Computed values

Compound & Case & Functional & Remark & Activation barrier from the adsorbed state [eV] & Transition-state energy relative to the separated reactants [eV] \\
\hline
NH2/NH-terminated amorphous Si3N4 (4.3 NH2/nm², 4.3 NH/nm²) & reaction N-H* + Hf(MeCp)2Me2 → N-Hf(MeCp)Me2* + MeCpH (Hf(MeCp)2Me2 = dimethylbis(methylcyclopentadienyl)hafnium), 2.33 nm² cell & HSE06-D3(BJ)//r2SCAN+rVV10 & r2SCAN+rVV10 missed its lab check on barriers; its edge-sharing tetrahedra may be unusually reactive; one patch of a glass that a learned potential made; the slab has a lower form & 1.85 & 0.84 \\